Computed values

## MoSTe [P3m1], sheet, 1 layer
PBE+D3(BJ) results
energy of cleavage: 0.62 J/m^2

## PbSnO2 [P4/nmm], sheet, 3 layers
PBE+D3(BJ) results
energy of cleavage: 0.50 J/m^2